{"compound": "a Ge dangling bond (backed by three O) near the interface of GeO2 on Ge(001)", "system": "3.7 Å into the amorphous GeO2 from interface 2, total charge 0, reaction: Ge-Cl + H2O → Ge-OH + HCl", "method": "HISS", "remark": "one path at one site in one model; not checked against measurements", "energy of the initial state relative to the neutral passivated site alone and H2O in the gas [eV]": 0.22, "energy of the transition state relative to the neutral passivated site alone and H2O in the gas [eV]": 0.94, "energy of the final state relative to the neutral passivated site alone and H2O in the gas [eV]": -0.21}
{"compound": "wurtzite GaN", "system": "complex formed by an In dopant on a Ga site and a Mn dopant on a Ga site, charge 0, spin 2, about Cs symmetry, nucleus: Ga with 4 N at 1.94 to 1.95 Å, 3.15 Å from the atom with the most spin, mean of 2 alike", "method": "DD-PBE0 on HSE06 geometries", "remark": "the isotropic part lacks core polarization", "isotropic ⁶⁹Ga hyperfine coupling a [MHz]": 15.5, "axial ⁶⁹Ga hyperfine coupling b (A∥ = a + 2b) [MHz]": 0.92}
{"compound": "H-passivated Si(110) (one H per top-layer Si) after substitution of F for H at 9.6 nm⁻²", "system": "recoil ejection of F from the surface, primary knock-on atom F, 0.05 Å deeper than the outermost atom, 1 F–Si bond to the slab, directed along the normal toward vacuum, 1.25 nm² cell, 0 K", "method": "r2SCAN molecular dynamics", "remark": "this method missed its lab check on differences between elements' cohesive energies", "threshold recoil energy [eV]": 7.05, "ratio of the threshold recoil energy to the frozen-atom removal energy": 1.25}
{"compound": "amorphous In-Ga oxide (In:Ga = 2:1)", "system": "H atom (neighbours Ga at 1.74 Å (which has 3 O), In at 2.08 Å (5 O), In at 2.34 Å (5 O); nearest O at 2.61 and 2.75 Å) at an O vacancy holding two H (charge +2; as one H on metal and a hydroxyl; the missing O was bonded to 2 In and 1 Ga; nearest metals Ga at 1.9 Å, In at 2.2 Å, In at 2.2 Å, In at 3.4 Å and In at 3.7 Å)", "method": "HSE06 on r2SCAN geometries", "remark": "such values missed their lab check, which had only other elements; a learned potential made the glass", "quadrupole coupling C_Q of ²H [MHz]": 0.047, "field-gradient asymmetry η": 0.47}